According to GGA-PBE, a (100)-cut slab of BaMgGe (~12 Å thick, outermost Mg replaced by Ag) has a work function Φ of 2.84 eV.